Calculated properties

| formula | case | method | length of the shortest N–Ga bond at the defect center [Å] |
|---|---|---|---|
| monoclinic Ga2O3 | nearest-neighbor V_{O}–N_{O} pair, charge state -1, on 4-fold and 3-fold coordinated O sites, C1 symmetry | HSE06 at r2SCAN's lattice | 1.857 |